Simulation summary

compound & symmetry & theory & lowest zone-center optical phonon frequency (negative if imaginary) [cm⁻¹] \\
\hline
Ag2Zn3 & No. 164 & HSE & 51.60 \\
ZrTiMn4 & F-43m & PET-OMat-S (machine-learned potential) & 154.6 \\